Computed values

| crystal | symmetry | theory | volume [Å³/atom] |
|---|---|---|---|
| tetragonal CdNaSb | P4/nmm | PET-OMat-S (machine-learned potential) | 28.4 |